Calculated properties

compound, space group, system, method, computed largest energy gap near the Fermi level [eV], computed energy of the lowest unoccupied state relative to the highest occupied state [eV], observed
trigonal MoWSeTe3, #156, "neutral antisite tungsten on the molybdenum sublattice, cell size N_atoms = 24", DFT-LDA, 0.624, 0.624, -
marcasite FeS2, #58, "rhodium replacing iron, 1-in-8 replacement", GGA-PBEsol, 0.743, 0.000, -
Sn2Si3GeN8, Pm, -, r2SCAN meta-GGA, 2.477, 2.477, -
CdAs2, I4122, -, GGA-PBEsol, 0.237, 0.237, band gap = 1.0 eV (298 K)